Calculated properties

CsRbNaAlH6 in F-43m, -0.5% biaxial strain in the (001) plane | DFT (PBEsol) | atomic volume 14.5 Å^3/atom